DFT results

Task: estimate the RPA, on RPBE's structures result for the (100) surface of Ag6InSb (Pmm2).
Answer: adsorption energy of CO in the random phase approximation -0.06 eV

Q: What does RPA, on RPBE's structures give for the (010) surface of La2Pd4Cu3 (Cmce) (sites: 1)?
A: The adsorption energy of CO in the random phase approximation is -0.78 eV.